formula, space group, case, method, remark, result
YbAg2Si2, "I4/mmm, no. 139", -, rMS-RPBEl, -, density of states within about 0.4 eV of the Fermi level 0.289 states/eV per atom
NaTlO2(101) surface, "I41/amd, no. 141", t_film = 8.5 Å, WC, doubtful: it includes the strain energy of another functional's geometry, surface energy 0.6 J/m2
Zr4Au4Al3Ga, "P-43m, no. 215", -, r²SCAN, -, bulk modulus 128 GPa
Lu2GeTe, I-42d, -, HISS+SOC, -, calculated band gap 1.1 eV
MnCo4Al5(110) surface, "P4/mmm, no. 123", t_film = 4.0 Å, HSE, doubtful, work function 4.3 eV
WO2Cl2, "Cc, no. 9", "sheet, 2-layer", DFT-LDA, -, electron affinity 5.9 eV
Ca6S5, C2/m, "(010) surface, 11.9 Å film", SOGGA, -, surface energy 1.0 J/m2
WRhPt3Ni, "Cmcm, no. 63", -, TM, -, density of states within about 0.4 eV of the Fermi level 1.067 states/eV per atom